DFT results

Compound; Case; Theory; Remark; Reverse barrier [eV]
amorphous SiO₂ surface with an OH density of 4.1 nm⁻²; etch step (*O)2Si(OH)2 + H2O(g) → (*O)Si(OH)3 + *OH (H2O breaking the Si-O back bond), site with one Si atom initially bonded to four O atoms (1.60, 1.63, 1.64, 1.64 Å), 1.45 nm² surface cell; RPBE//r²SCAN+rVV10; "r2SCAN+rVV10 missed its lab check on barriers; a higher saddle may lie on the way; one patch of a glass that a learned potential made; one site of one small amorphous model; the surface is metastable, as it has a lower form"; 0.93
bare anatase TiO₂(001) surface; etch step CHF3(g) → CF2 (near the surface, with no covalent bond to it) + F (on 1 Ti) + H (on 1 O), with the surface's Ti-O parted (CHF3 breaking its C-F bond), surface unit cell of 1.28 nm²; ωB97M-V//r²SCAN+rVV10; "not checked against measurements; a higher saddle may lie on the way; other bonds change too; the saddle covers only a later part of the step; the saddle covers only part of the step; the surface is metastable, as it has a lower form"; 0.40